Calculated properties

Formula	Space group	Functional	Remark	Formation energy [eV atom⁻¹]	measured
NbTa₂Ge₆	C222	revPBE	doubtful: it includes the strain energy of another functional's geometry	-0.23	-
MnWO₄	Cmmm	LAK	doubtful: it includes the strain energy of another functional's geometry	-2.30	MnWO4 (monoclinic, P2/c): formation enthalpy = -1305 kJ/mol (298 K)